First-principles data

Calculations on aluminum-site carbon paired with a vacancy on the aluminum sublattice in alpha-aluminium oxide (Q = +2, S = 2, ~C1) with DD-PBE0 on HSE06 geometries (remark: the ground state is unsure) yield a total net spin on aluminum atoms of -0.07 electrons, a total net spin on carbon atoms of 0.00 electrons and a total net spin on oxygen atoms of 4.07 electrons.